Pb7S4Se3 (R-3m), -3% uniaxial strain along [11-20], other dimensions held by SevenNet-0 (machine-learned potential) => energy relative to the unstrained cell 6.187 meV/atom, uniaxial stress, positive in tension -2.393 GPa
V2SbTe (P-6m2) by PET-OMat-S (machine-learned potential) (remark: not the ground state) => volume 21.2 Å³ per atom
YScInN3 (P3m1, #156) by MACE-MPA-0 (machine-learned potential) => elastic constant C44 81.92 GPa
WMo3S7Te (P3m1, #156) by LDA (remark: doubtful) => electron effective mass 0.69 electron masses